Simulation summary

With r2SCAN+rVV10//rev-vdW-DF2, we obtain for the reaction SiCl2N(CH3)2* → N(CH3)2* + SiCl2* on Si-terminated TiSi(210) (axes b < c < a) (remark: not checked against measurements) a reaction energy with each species adsorbed separately of 0.51 eV.

With HSE06 + Boltzmann transport with a constant mean free path, we obtain for SrCa2In2Ge (Cmcm) (r2SCAN structure, axes a < b < c) (remark: the same calculation in r2SCAN missed its lab check; so anisotropic that a polycrystal's value can lie far from the mean) an initial slope dρ_H/dB of the ordinary Hall resistivity for B ∥ a at 295 K (negative if electron-like) of 52.2 ×10⁻¹⁰ m³/C, an ordinary Hall coefficient for B ∥ b and ωcτ ≪ 1 at 295 K (RH < 0 for electrons) of -3.12 ×10⁻¹⁰ m³/C, an initial slope dρ_H/dB of the ordinary Hall resistivity at 295 K for B ∥ c (negative if electron-like) of -7.09 ×10⁻¹⁰ m³/C and an ordinary Hall effect (OHE) coefficient averaged over orientations at 295 K (weak field, negative for electrons) of 14.0 ×10⁻¹⁰ m³/C.

Calculations on the reaction Ge-H* + HfCl4 → Ge-HfCl3* + HCl (ligand exchange on a hydrogen-ended surface) on Ge(100)-(2×1), with one H on each dimer atom (1.28 nm² cell) with r2SCAN+rVV10 yield a product-state bond length of the newly formed Hf–Ge bond of 2.65 Å.

With B2GP-PLYP-D3(BJ)//ωB97X-D3(BJ), we obtain for the SnH + Cl⁻ channel of DEA to gaseous SnHCl (remark: not checked against measurements) a thermochemical threshold at 0 K of 0.32 eV.

With r2SCAN+rVV10, we obtain for wurtzite AlN alloyed with Ga and Gd at 8.33% and 8.33% of the cation sites, respectively (stress-free, one quasi-random Al40Ga4Gd4N48 cell) a ρ of 4.173 g cm⁻³, an effective polar phonon frequency perpendicular to the c axis of 620 cm⁻¹ and an effective IR-active phonon frequency for E ∥ c of 567 cm⁻¹.

With r2SCAN ΔSCF, we obtain for an interstitial platinum atom in α-aluminum(III) oxide (charge 0, atom: Pt with 3 O at 1.91 to 2.37 Å and 4 Al at 2.20 to 2.43 Å, part of the defect) (remark: such values missed their lab check, which had only other elements) a Pt 4f XPS chemical shift vs. Pt on the Al site (q = +1) of -4.62 eV, a Pt 4f initial-state CLS vs. Pt_Al (q = +1) of -5.03 eV and a final-state screening term in ΔEB(Pt 4f) relative to Pt_Al(q = +1) of 0.41 eV.

Calculations on atomic Cl adsorbed on Si-terminated hexagonal MoSi2(10-11) with RPBE//rev-vdW-DF2 (remark: the same calculation in rev-vdW-DF2 missed its lab check) yield a ΔE_ads (negative for stable adsorption) of -3.03 eV and a formation energy referenced to gas-phase HCl and H2 of -0.83 eV.

Calculations on the gas-phase ion-pair formation e⁻ + BCl2(OPh) → BCl(OPh)⁺ + Cl⁻ + e⁻ with B2GP-PLYP-D3(BJ)//ωB97X-D3(BJ) (remark: not checked against measurements) yield a thermochemical threshold at 0 K of 8.05 eV.

Calculations on the reaction O2* → 2 O* on Ir(111) precovered with 1.2 (MeCp) per nm² (1.61 nm² cell) with RPBE//rev-vdW-DF2 (remark: the clean surface's cell may differ in width) yield a transition-state destabilization relative to the clean surface, both energies referenced to the gas (positive = less stable) of -0.09 eV.

With ωB97M-V//ωB97X-D3(BJ), we obtain for gaseous MoCp (name: (cyclopentadienyl)molybdenum) a vertical ionization energy of 6.14 eV and an adiabatic IE of 5.75 eV.

Calculations on an O atom (neighbours Ga at 1.91 Å (which has 4 O), In at 2.16 Å (5 O), In at 2.18 Å (6 O), In at 2.33 Å (6 O); 2.5 Å from the defect) at an O vacancy (charge 0; the missing O was bonded to 3 In and 1 Ga; nearest metals In at 2.1 Å, In at 2.1 Å, Ga at 2.2 Å, In at 2.4 Å and In at 2.6 Å) in In-Ga-Zn oxide (amorphous, 3:1:1 metal atomic ratio) (1 eV broadening, energy scale calibrated to ZnO's measured peak) with r2SCAN with half a core hole (remark: not checked against measurements; a learned potential made the glass; it may ionize in a larger cell) yield a peak absorption cross section at the oxygen K edge (1st peak out of 4) of 1.15 Mb, a cross section at the 2nd of 4 maxima in the O K-edge NEXAFS of 0.92 Mb, an O K-edge XANES intensity at the top of peak 3 of 4 (as a cross section) of 0.86 Mb and an O K-edge absorption cross section at the 4th of 4 peaks of 0.45 Mb.

With HSE06 on r2SCAN geometries, we obtain for an In atom (bonded to 6 O; 3.48 Å from the defect) at interstitial H (charge -1; as H on metal; nearest metals In at 1.9 Å, In at 2.0 Å, In at 2.4 Å, Ga at 2.7 Å and Ga at 3.2 Å) in amorphous In-Ga oxide (In:Ga = 2:1) (remark: such values missed their lab check, which had only other elements; a learned potential made the glass; usually not the lowest form at this charge) an indium-115 quadrupolar coupling C_Q of 241 MHz.

Calculations on ferroelectric orthorhombic (Pca2_1) HfO2(001) sandwiched between CoAl(110) electrodes under short-circuit conditions (8 cation planes thick, CsCl-type CoAl strained to fit the film, abrupt single-domain model, polarization counted from cubic fluorite, at the interface that the polarization points away from) with r2SCAN+rVV10 (remark: not checked against measurements; the electrode is strained by up to 7.3%) yield a N_contacts/A for O(film)–Al(electrode) of 10.2 per nm², a closest O(film)···Al(electrode) contact of 1.86 Å, a mean separation of film O and electrode Al atoms in contact across the interface of 1.92 Å, a N_contacts/A for O(film)–Co(electrode) of 7.6 per nm², a closest O(film)···Co(electrode) contact of 1.93 Å and a mean separation of film O and electrode Co atoms in contact across the interface of 1.99 Å.

With rev-vdW-DF2, we obtain for one Ag atom replacing one Si atom 0.6 Å under the Si-terminated (111) face of TiSi2 in the C54 structure (axes a < b < c) (remark: this method missed its lab check on pure metals; the clean surface is partly reconstructed; metastable, as a structure with a displaced host atom lies lower) a ΔE_sub (Ag from Ag(s), Si to Si(s)) of 1.02 eV and a segregation energy relative to the equivalent site 4.4 Å below the surface (negative if this site is favored) of -0.89 eV.

With LAK on r2SCAN geometries, we obtain for an In atom (bonded to 4 O and 1 H; to 4 O without the defect; 1.96 Å from the defect) at interstitial H (charge -1; as H on metal; nearest metals In at 1.9 Å, In at 2.0 Å, In at 3.2 Å, In at 3.4 Å and In at 3.5 Å) in amorphous In-Ga oxide (In:Ga = 3:1) (remark: such values missed their lab check, which had only other elements; a learned potential made the glass; usually not the lowest form at this charge; the sign means little, as η is near 1) an indium-115 quadrupolar coupling C_Q of -235 MHz.

With r2SCAN meta-GGA, we obtain for an O atom (bonded to 2 In and 1 Zn; 3.16 Å from the defect) at interstitial H (charge -1; as a hydroxyl; nearest metals In at 2.5 Å, Zn at 2.5 Å, In at 2.6 Å, In at 2.6 Å and Zn at 2.7 Å) in amorphous In-Ga-Zn oxide (In:Ga:Zn = 2:1:1) (remark: not checked against measurements; a learned potential made the glass; metals trap two of the electrons, and in HSE06 such forms are almost never as stable as charge +1; without the cell's charged background, about 0.2 eV higher per unit of positive charge; with the core hole its sign may differ) an initial-state O 1s core-level binding energy shift relative to the O average in the defect-free film of -0.34 eV and a defect-induced initial-state shift in the O 1s binding energy of the same atom of -0.22 eV.

Calculations on B at the (10-11)[1-210] symmetric tilt grain boundary of hcp Ru (one solute atom per 0.66 nm²) with r2SCAN meta-GGA (remark: not checked against measurements) yield a surface segregation energy from an interstitial site in bulk Ru, solute at its most stable site on either fracture surface (negative if bound) of -2.28 eV.

Calculations on single Pd atom on freestanding graphene with an alternating N/O-substituted divacancy of 4 rim atoms (where it lands) with r2SCAN+rVV10 yield a QB(Pd) of 0.45 e and a shortest Pd–N distance d_min of 2.16 Å.

With r2SCAN+rVV10, we obtain for a P4mm KNbO3(001) slab between two SrO-terminated SrRuO3(001) electrodes held at the same potential (17 cation planes thick, ending in NbO2, cubic perovskite SrRuO3 strained to fit the film, abrupt single-domain model) (remark: not checked against measurements; carriers spilled into the film in r2SCAN+rVV10, so barriers and fields reflect a pinned band edge, not the interface) an out-of-plane polarization of the mid-film structure, evaluated at zero field of 26.9 μC cm⁻² and a D (mid-film) of 26.0 μC cm⁻².

With B2GP-PLYP-D3(BJ)//ωB97X-D3(BJ), we obtain for the gas-phase dissociative ionization e⁻ + B(CH2Ph)Cl2 → B(CH2Ph)Cl + Cl⁺ + 2 e⁻ (remark: not checked against measurements) a thermochemical threshold at 0 K of 18.04 eV.

Calculations on an isolated slab with 6 metal-atom layers built from bulk ferroelectric Pca21 HfO2 in the (001) orientation (polar axis c, 1×2 cell, with 2 × (OH⁻ added on the positive face and H⁺ added on the negative face), doped with 1 Al for Hf and 1 F for O per 52 Å² cell, dopants in the outermost cation layer at the polarization's negative face) with r2SCAN+rVV10 (remark: not checked against measurements) yield an avg. effective CN of Al of 4.8, a mean aluminum bond length ⟨d⟩ of 1.873 Å, an average q_Bader(Al) of 2.50 e, a mean number of cations bound to F of 1, a mean fluorine bond length ⟨d⟩ of 1.940 Å and an average q_Bader(F) of -0.73 e.

With ωB97M-V//ωB97X-D3(BJ), we obtain for gaseous WCl5(PMe3)⁻ (anion of: pentachloro(trimethylphosphine)tungsten) a GS spin multiplicity of 3.

With PBE0-D3(BJ)/SMD//B3LYP-D4, we obtain for the aqueous cleavage of the Sn-O bond of Sn(CH3)(OH)2-OSn(OH)2CH3 (a cluster model of a tin-oxo resist) by HF2⁻ with NH4⁺ (3 further explicit waters, etchant at 1 mol/L, its parts already together, a path on which the metal first binds the new group) (remark: this method missed its lab check; includes the metal's uptake of water; the metal may hold too few waters; forms with a further bridge, which can be much lower, were left out) a ΔG(separated reactants → reactant complex) at 25 °C of -5.1 kJ mol⁻¹, a Gibbs free energy of the first transition state (Sn-F bond formation) relative to the separated reactants at 25 °C of 6.1 kJ mol⁻¹, a ΔG of the first intermediate (bond unbroken, new non-aqua ligand on the metal) vs. separated reactants at 25 °C of -32.8 kJ mol⁻¹, a G_rel(TS2) at 25 °C (Sn–F bond making, isolated reactants = 0) of 7.4 kJ mol⁻¹, a Gibbs free energy of the second intermediate (bond intact, new non-water ligand on the metal) relative to the separated reactants at 25 °C of -27.5 kJ mol⁻¹ and a G_rel of the 3rd TS (2 H transfers, T = 25 °C, separated reactants as reference) of -4.1 kJ mol⁻¹.

Calculations on the gas-phase reaction AlMe2(tBu) → AlHMe2 + Me2C=CH2 with transition-state theory on ωB97M-V//PBE0-D3(BJ) (remark: not checked against measurements) yield a log10 of the first-order rate coefficient at the high-pressure limit, in s⁻¹, at 200 °C of -2.5, a log10 of the first-order rate coefficient at the high-pressure limit, in s⁻¹, at 300 °C of 0.1 and a log10 of the first-order rate coefficient at the high-pressure limit, in s⁻¹, at 400 °C of 2.0.

Calculations on Si_3≡Si• + H near the Al2O3/Si(001) interface (0.9 Å into the Si from interface 1, the upper (001) face of Si against Al2O3) with r2SCAN meta-GGA (remark: one site in one model; a lower structure may be missing; the same calculation in HSE06 missed its lab check) yield an energy change on passivation, with atoms exchanged with H2 molecules and the Fermi level at the centre of the silicon band gap (negative if energy is released) of -0.82 eV.

With r2SCAN+rVV10, we obtain for Be-doped m-Hf0.5Zr0.5O2 (P21/c), 3.12 cat% Be, with 1.56% compensating O vacancies (clamped to the polar phase's (111) plane at +2% biaxial strain, in its own lowest orientation, one quasi-random Zr16Hf15BeO63 cell) an effective coordination number of beryllium of 3.0, a mean Be bond length of 1.561 Å, an effective coordination number of hafnium of 6.7, a mean Hf bond length of 2.124 Å, an effective coordination number of zirconium of 6.6 and a mean Zr bond length of 2.139 Å.

With ωB97M-V//PBE0-D3(BJ), we obtain for the gas-phase reaction Ta(NtBu)(NMe2)3 → Ta(NtBu)H(NMe2)2 + MeN=CH2 (remark: not checked against measurements) an enthalpy of reaction at 298 K of 182.6 kJ mol⁻¹, a Gibbs free energy of reaction at 298 K and 1 bar of 126 kJ mol⁻¹, a Gibbs free energy of reaction at 500 K and 1 bar of 85 kJ mol⁻¹ and a Gibbs free energy of reaction at 700 K and 1 bar of 45 kJ mol⁻¹.

With rev-vdW-DF2//r2SCAN+rVV10, we obtain for the reaction MoO2Cl* + H2 → MoHOCl(OH)* on amorphous HfO2 with 6.7 OH per nm², carrying the product of O-H* + MoO2Cl2 → O-MoO2Cl* + HCl (1.19 nm² cell) (remark: not checked against measurements; one patch of a glass that a learned potential made) a reaction energy with the products still adsorbed, referenced to the separated reactants of 0.36 eV.

Calculations on Ru substituting for Al at the Σ5 (210)[001] symmetric tilt grain boundary in L12 Al3Sc (one solute atom per 1.12 nm²) with r2SCAN meta-GGA (remark: not checked against measurements) yield a Rice-Wang ΔW_sep per solute, most favorable free-surface site on either side of the fracture (< 0 embrittling) of 0.85 eV, a ΔW_sep (solute at its lowest-energy fracture-surface site) of 0.12 J/m2 and an E_seg^FS (substitutional in bulk Al3Sc → lowest-energy site on either fracture surface, negative = bound) of -0.12 eV.

With HSE06 on r2SCAN+rVV10 geometries, we obtain for 2H-phase MoS2 (P63/mmc) with 4.17% Ta-for-Mo substitution (dopant concentration 7.7×10²⁰ cm⁻³) (bulk layered crystal, periodic array of neutral dopants, at the undoped r2SCAN+rVV10 lattice, no spin-orbit coupling) (remark: not checked against measurements) a Fermi level position below the VBM in a rigid-band model of the undoped host with the same number of holes of 0.408 eV and a density of states at the Fermi energy for a rigid-band model of the pristine host with equal hole density of 3.2e+21 per eV per cm³.

With r2SCAN+rVV10, we obtain for an inhibitor layer of butylphosphonic acid (bound by BuPO3H2 → PC4H10O3* + H*) on OH-terminated wz-CoO(0001), 5.7 bridge-bonded OH per nm², a model for cobalt's native oxide (1.40 nm² cell, 0.7 molecules per nm²) (remark: some protons have moved) a vdW surface coverage fraction of 0.28, a maximum opening diameter of 7.6 Å and an average elevation of the molecules' outermost atoms above the surface of 5.0 Å.

With rev-vdW-DF2, we obtain for bare tetragonal W2N(001), of the β-Mo2N type (remark: the surface is metastable, as it has a lower form) a work function Φ of 4.22 eV.